HoPt7Si2 (I4/mmm, #139) by DFT (r2SCAN) (remark: 4f moments left out) => magnetization M 0.00 μB/atom
Cs2GeSe3 (C2/m) by r²SCAN+rVV10 => magnetization M 0.00 μB/atom
MgTi3Ni4 (R-3m, #166) by DFT (r2SCAN) (remark: the magnetic order is undecided) => magnetization M 0.00 μB/atom
TlLaSe2 (R-3m, #166) by r²SCAN+rVV10 => magnetization M 0.00 μB/atom
MgBeS2 (I-42d, #122) by r²SCAN+rVV10 => magnetization M 0.00 μB/atom
InPO4·H2O (P-1, #2) by r²SCAN+rVV10 => magnetization M 0.00 μB/atom
Ga4GeO7 (Pmn21) by DFT (r2SCAN) => magnetization M 0.00 μB/atom
LiHfON (I41md, #109) by DFT (r2SCAN) => magnetization M 0.00 μB/atom
Cu2Ga2SeS3 (C2, #5) by hybrid DFT (HSE06) => magnetization M 0.00 μB/atom
Zn2GeS4 (I-42m) by B3LYP => magnetization M 0.00 μB/atom
Ba3Al2Ge3 (Cmcm) by DFT (r2SCAN) => magnetization M 0.00 μB/atom
BaZn(BO3)F (P-6) by DFT (r2SCAN) => magnetization M 0.00 μB/atom
Mg2Ga2Te5 (C2, #5) by hybrid DFT (HSE06) => magnetization M 0.00 μB/atom
Y2FeSbO7 (Imma, #74) by DFT (r2SCAN) => magnetization M 0.00 μB/atom
Ag3Te2S (Cmcm, #63) by r²SCAN+rVV10 => magnetization M 0.00 μB/atom
BaZnF4 (Cmc21, #36) by r²SCAN+rVV10 => magnetization M 0.00 μB/atom
Sn4TeSe3 (Pm, #6) by HSE06+D3 => magnetization M 0.00 μB/atom
Y2Cu2Sn (Cmmm) by MS2 => magnetization M 0.00 μB/atom
Sr2TmNbO6 (Imm2, #44) by DFT (r2SCAN) (remark: 4f moments left out) => magnetization M 0.00 μB/atom
Bi4As3Se (Pm, #6) by DFT (PBEsol) => magnetization M 0.00 μB/atom
La2SnO5 (C2/c, #15) by r²SCAN+rVV10 => magnetization M 0.00 μB/atom
Sc4IrIn3 (Im-3m, #229) by DFT (r2SCAN) => magnetization M 0.00 μB/atom
SnSiO4 (P3121, #152) by DFT (r2SCAN) => magnetization M 0.00 μB/atom
Be2PbSiP4 (I-4, #82) by DFT (r2SCAN) => magnetization M 0.00 μB/atom